DFT results

## TiN(111) with a full NH adlayer extending the nitrogen sublattice, Cl atom (in ClH2Si; bonded to Si; accepting 2 H bonds from N) of the adsorbed product of the step N-H* + SiH2Cl2 → N-SiH2Cl* + HCl, adsorbed at an areal density of 1.08/nm²
r2SCAN on r2SCAN+rVV10 geometries results
remark: an idealized termination; the product may have lower forms; the hole is probably overscreened in this small cell
final-state partial charge on Cl from Bader analysis, including the charge of the core hole: -0.07 e
adsorbate Bader electron gain in the core-hole state (overstates charge transfer): 0.39

## adsorbate-free Cu(100), Cl atom (bonded to Zr, and to Cu of the surface; one of 4 alike) of intact adsorbed ZrCl4, adsorbed at an areal density of 0.99/nm²
r2SCAN on r2SCAN+rVV10 geometries results
atoms-in-molecules (AIM) charge on Cl in the ground state: -0.64 e
final-state partial charge on Cl from Bader analysis, including the charge of the core hole: -0.04 e
adsorbate Bader electron gain in the core-hole state (overstates charge transfer): 0.62

## hafnium carbide (Fm-3m), Cl(i), competing low-energy geometry, Cl_C plus the kicked-out C in an off-lattice position, Cl coordination: 6 Hf + 6 C, d(Cl–nearest ideal C site) = 0.04 Å
DFT-r2SCAN results
net Bader charge of chlorine: -0.91 e
V_Bader(Cl): 16.3 Å^3

## bare zinc-blende ZnS(110), Cl atom (in Cl3Si; bonded to Si, and to Zn of the surface) of reacted SiCl4 (split into Cl3Si (on S and Zn) and Cl (on Zn)), adsorbed at an areal density of 0.82/nm²
r2SCAN on r2SCAN+rVV10 geometries results
remark: other products may be lower
atoms-in-molecules (AIM) charge on Cl in the ground state: -0.71 e
final-state partial charge on Cl from Bader analysis, including the charge of the core hole: -0.02 e
adsorbate Bader electron gain in the core-hole state (overstates charge transfer): 0.26

## hydroxyl-terminated bixbyite In2O3(111) with 3.4 bridging OH groups per square nanometer, Cl atom (in AlCl2; bonded to Al) of the adsorbed product of the step O-H* + AlCl3 → O-AlCl2* + HCl, adsorbed at an areal density of 0.56/nm²
r2SCAN on r2SCAN+rVV10 geometries results
remark: the product may have lower forms
atoms-in-molecules (AIM) charge on Cl in the ground state: -0.81 e
final-state partial charge on Cl from Bader analysis, including the charge of the core hole: 0.03 e
adsorbate Bader electron gain in the core-hole state (overstates charge transfer): 0.12

## AlN(0001) surface with 3/4 of the topmost Al atoms terminated by OH and the remaining 1/4 by H2O, Cl atom (bonded to Zr; accepting an H bond from O; one of 4 alike) of intact adsorbed ZrCl4, adsorbed at an areal density of 1.00/nm²
r2SCAN on r2SCAN+rVV10 geometries results
remark: the slab has an unscreened polarization field; the surface is metastable, as it has a lower form; partly dissociated, with a bond stretched by over 18%; a bond of the surface opens
atoms-in-molecules (AIM) charge on Cl in the ground state: -0.64 e
final-state partial charge on Cl from Bader analysis, including the charge of the core hole: 0.06 e
adsorbate Bader electron gain in the core-hole state (overstates charge transfer): 0.17
initial-state Cl 2p3/2 CLS range over like atoms (max − min): 0.38 eV

## trinickel silicide (Pm-3m), Cl(i), a further low-energy defect structure, host Ni shifted out of lattice positions, 6 Ni and 2 Si around the Cl atom, which lies 1.24 Å from the closest ideal Ni site
DFT-r2SCAN results
net Bader charge of chlorine: -0.72 e
V_Bader(Cl): 12.6 Å^3

## dimolybdenum carbide (Pbcn), Cl(i), lowest-energy site, Cl coordinated by 6 Mo and 3 C, host C pushed off lattice sites
DFT-r2SCAN results
net Bader charge of chlorine: -0.84 e
V_Bader(Cl): 13.7 Å^3

## (2×2) phase of fcc-site O on Ir(111) at 1/4 ML coverage, Cl atom (bonded to Ge, and to Ir of the surface) of intact adsorbed GeCl4, adsorbed at an areal density of 0.98/nm²
r2SCAN on r2SCAN+rVV10 geometries results
remark: at best metastable, as a reacted form is lower
atoms-in-molecules (AIM) charge on Cl in the ground state: -0.42 e
final-state partial charge on Cl from Bader analysis, including the charge of the core hole: 0.03 e
adsorbate Bader electron gain in the core-hole state (overstates charge transfer): 0.64

## hydroxylated m-ZrO2(-111) slab with 4.5 bridge-bonded OH per nm² of surface, Cl atom (in Cl4Ta; bonded to Ta, and to Zr of the surface; accepting an H bond from O; Cl-Ta 2.63 Å, Cl-surface Zr 2.75 Å) of the adsorbed product of the step O-H* + TaCl5 → O-TaCl4* + HCl, adsorbed at an areal density of 0.75/nm²
r2SCAN on r2SCAN+rVV10 geometries results
remark: the product may have lower forms
atoms-in-molecules (AIM) charge on Cl in the ground state: -0.70 e
final-state partial charge on Cl from Bader analysis, including the charge of the core hole: 0.02 e
adsorbate Bader electron gain in the core-hole state (overstates charge transfer): 0.24

## surface-fluorinated monoclinic HfO2(001) bearing 7.6 bridging fluorine atoms per square nanometer, Cl atom (in Cl3Si; bonded to Si, and to Hf of the surface) of reacted SiCl4 (split into Cl3Si (on Hf and O) and Cl (on Hf)), adsorbed at an areal density of 0.95/nm²
r2SCAN on r2SCAN+rVV10 geometries results
remark: one of several forms of this termination; the surface is metastable, as it has a lower form; other products may be lower
atoms-in-molecules (AIM) charge on Cl in the ground state: -0.72 e
final-state partial charge on Cl from Bader analysis, including the charge of the core hole: 0.01 e
adsorbate Bader electron gain in the core-hole state (overstates charge transfer): 0.16

## Si(100)-(2×1), with one OH and one H on each dimer, and every OH on the same side of the row, Cl atom (bonded to Nb; Cl-Nb 2.27 Å) of intact adsorbed NbCl5, coverage 0.85 per nm²
r2SCAN on r2SCAN+rVV10 geometries results
remark: the surface is metastable, as it has a lower form; less sure, as electrons probably drifted into a level that the hole pulls down
final-state partial charge on Cl from Bader analysis, including the charge of the core hole: 0.10 e
adsorbate Bader electron gain in the core-hole state (overstates charge transfer): 0.35

## bare cubic TaN(100), distorted, Cl atom (in Cl2Ge; bonded to Ge, and to Ta of the surface; one of 2 alike) of reacted GeCl4 (split into Cl2Ge (on Ta) and 2 × Cl (on Ta)), coverage 0.65 per nm²
r2SCAN on r2SCAN+rVV10 geometries results
remark: the thin slab distorts; the surface is metastable, as it has a lower form; other products may be lower
atoms-in-molecules (AIM) charge on Cl in the ground state: -0.63 e
final-state partial charge on Cl from Bader analysis, including the charge of the core hole: -0.02 e
adsorbate Bader electron gain in the core-hole state (overstates charge transfer): 0.56
initial-state Cl 2p3/2 CLS range over like atoms (max − min): 0.07 eV

## p(2×2) asymmetric-dimer reconstruction of clean Ge(100), Cl atom (in Cl3Ti; bonded to Ti; Cl-Ti 2.19 Å) of the adsorbed product of the step TiCl4 → TiCl3* + Cl*, adsorbed at an areal density of 0.78/nm²
r2SCAN on r2SCAN+rVV10 geometries results
remark: the product may have lower forms; less sure, as electrons probably drifted into a level that the hole pulls down
final-state partial charge on Cl from Bader analysis, including the charge of the core hole: 0.05 e
adsorbate Bader electron gain in the core-hole state (overstates charge transfer): 0.37

## bare rutile TiO2(110), Cl atom (bonded to Ti of the surface) of reacted SiMe3Cl (split into C3H9Si (on O) and Cl (on Ti)), coverage 0.87 per nm²
r2SCAN on r2SCAN+rVV10 geometries results
remark: other products may be lower
atoms-in-molecules (AIM) charge on Cl in the ground state: -0.55 e
final-state partial charge on Cl from Bader analysis, including the charge of the core hole: 0.09 e
adsorbate Bader electron gain in the core-hole state (overstates charge transfer): 0.33